- BeHg3S4 (space group P-43m, No. 215), at 2 GPa: rSCAN onset of strong absorption (10 per μm) 2.414 eV, reflectance at 589 nm 26.01 %, refractive index at 589 nm 3.041, extinction coefficient at 589 nm 0.332, refractive index at 193 nm 2.314, extinction coefficient at 193 nm 1.557
- BSe (space group P-3m1): SCAN+rVV10 onset of strong absorption (10 per μm) 3.646 eV, reflectance at 589 nm 22.51 %, refractive index at 589 nm 2.805, extinction coefficient at 589 nm 0.000, refractive index at 193 nm 3.015, extinction coefficient at 193 nm 2.175
- SiCl4 (space group I-43m, No. 217), at 1.5 GPa: r2SCAN+D3(BJ) onset of strong absorption (10 per μm) 6.840 eV, reflectance at 589 nm 7.001 %, refractive index at 589 nm 1.720, extinction coefficient at 589 nm 0.000, refractive index at 193 nm 2.137, extinction coefficient at 193 nm 0.004
- Hf2TeSeH2Br2 (space group Pm, No. 6): r2SCAN+D3(BJ) onset of strong absorption (10 per μm) 2.339 eV, reflectance at 589 nm 29.96 %, refractive index at 589 nm 3.418, extinction coefficient at 589 nm 0.034, refractive index at 193 nm 2.077, extinction coefficient at 193 nm 1.633
- CaSiF6 (space group R-3, No. 148), +2% uniaxial strain along [0001], other dimensions held: PBE0 onset of strong absorption (10 per μm) 11.38 eV, reflectance at 589 nm 2.067 %, refractive index at 589 nm 1.336, extinction coefficient at 589 nm 0.000, refractive index at 193 nm 1.375, extinction coefficient at 193 nm 0.000
- Zr4Au4AlGa3 (space group P-43m): mTASK onset of strong absorption (10 per μm) 1.501 eV, reflectance at 589 nm 47.84 %, refractive index at 589 nm 5.158, extinction coefficient at 589 nm 1.278, refractive index at 193 nm 1.365, extinction coefficient at 193 nm 1.790
- LiCu3ZrTe4 (space group P-43m, No. 215), +2.4% shear strain between [001] and [110]: HSE03 onset of strong absorption (10 per μm) 2.659 eV, reflectance at 589 nm 27.70 %, refractive index at 589 nm 3.222, extinction coefficient at 589 nm 0.000, refractive index at 193 nm 1.852, extinction coefficient at 193 nm 1.354
- Ir8Te5S7 (space group P1, No. 1), +1.2% biaxial strain in the (001) plane: PBE0-1/3 onset of strong absorption (10 per μm) 2.220 eV, reflectance at 589 nm 42.37 %, refractive index at 589 nm 4.716, extinction coefficient at 589 nm 0.251, refractive index at 193 nm 2.052, extinction coefficient at 193 nm 2.349
- FrLiHgS2 (space group I-4m2, No. 119), on the lattice of FrLiHgSe2: HSE06 onset of strong absorption (10 per μm) 2.978 eV, reflectance at 589 nm 18.05 %, refractive index at 589 nm 2.466, extinction coefficient at 589 nm 0.159, refractive index at 193 nm 2.235, extinction coefficient at 193 nm 1.220
- AgH2OCl (space group Pmma), -1% biaxial strain in the (001) plane: HSE06 onset of strong absorption (10 per μm) 5.228 eV, reflectance at 589 nm 8.030 %, refractive index at 589 nm 1.791, extinction coefficient at 589 nm 0.000, refractive index at 193 nm 1.944, extinction coefficient at 193 nm 0.481
- Sc2MnTeO8 (space group Cmmm, No. 65), spins alternating (010) planes: HSE06 onset of strong absorption (10 per μm) 3.559 eV, reflectance at 589 nm 14.94 %, refractive index at 589 nm 2.260, extinction coefficient at 589 nm 0.000, refractive index at 193 nm 2.184, extinction coefficient at 193 nm 0.934
- AgGaO2 (space group Pna21), +1% biaxial strain in the (100) plane: rSCAN onset of strong absorption (10 per μm) 3.219 eV, reflectance at 589 nm 13.27 %, refractive index at 589 nm 2.109, extinction coefficient at 589 nm 0.246, refractive index at 193 nm 1.929, extinction coefficient at 193 nm 0.720